First-principles data

At the r²SCAN level, 121Sb Mössbauer spectroscopy of GaTi10Sb6 (P-31m, trigonal) shows a Sb isomer shift relative to InSb of 2.01 mm/s, a Sb quadrupole interaction eQV_zz of -4.09 mm/s, a zz component of the Sb electric-field-gradient tensor in its principal axis system of 9.34 ×10²¹ V/m² and a Sb-site field-gradient asymmetry parameter of 0.75.
According to r²SCAN, 121Sb Mössbauer spectroscopy of Zr2Sb (I4/mmm, tetragonal) has a Sb isomer shift relative to InSb of 2.41 mm/s, a Sb quadrupole interaction eQV_zz of 0.82 mm/s, a zz component of the Sb electric-field-gradient tensor in its principal axis system of -1.86 ×10²¹ V/m² and a Sb-site field-gradient asymmetry parameter of 0.00.
According to r²SCAN, 121Sb Mössbauer spectroscopy of Au2ScSb (P4/mmm, tetragonal) has a Sb isomer shift relative to InSb of -0.83 mm/s, a Sb quadrupole interaction eQV_zz of -18.45 mm/s, a zz component of the Sb electric-field-gradient tensor in its principal axis system of 42.1 ×10²¹ V/m² and a Sb-site field-gradient asymmetry parameter of 0.00.
According to r²SCAN, 121Sb Mössbauer spectroscopy of Au2SbSe (Cm, monoclinic) has a Sb isomer shift relative to InSb of -3.05 mm/s, a Sb quadrupole interaction eQV_zz of -10.52 mm/s, a zz component of the Sb electric-field-gradient tensor in its principal axis system of 24.0 ×10²¹ V/m² and a Sb-site field-gradient asymmetry parameter of 0.30.
According to r²SCAN, 121Sb Mössbauer spectroscopy of Sn2Pd6Sb (P-62m, hexagonal) has a Sb isomer shift relative to InSb of 1.41 mm/s, a Sb quadrupole interaction eQV_zz of -4.95 mm/s, a zz component of the Sb electric-field-gradient tensor in its principal axis system of 11.3 ×10²¹ V/m² and a Sb-site field-gradient asymmetry parameter of 0.00.
According to r²SCAN, 121Sb Mössbauer spectroscopy of CuPd5Sb (P4/mmm, tetragonal) has a Sb isomer shift relative to InSb of 1.59 mm/s, a Sb quadrupole interaction eQV_zz of 3.02 mm/s, a zz component of the Sb electric-field-gradient tensor in its principal axis system of -6.90 ×10²¹ V/m² and a Sb-site field-gradient asymmetry parameter of 0.00.
According to r²SCAN, 121Sb Mössbauer spectroscopy of Pd3Mn2Sb (P-3m1, trigonal) has a Sb isomer shift relative to InSb of 1.80 mm/s and a Sb quadrupole interaction eQV_zz of -0.11 mm/s.
At the r2SCAN+rVV10 level, 121Sb Mössbauer spectroscopy of PdSbTe (P21/c, monoclinic) shows a Sb isomer shift relative to InSb of -2.25 mm/s, a Sb quadrupole interaction eQV_zz of -9.46 mm/s, a zz component of the Sb electric-field-gradient tensor in its principal axis system of 21.6 ×10²¹ V/m² and a Sb-site field-gradient asymmetry parameter of 0.26.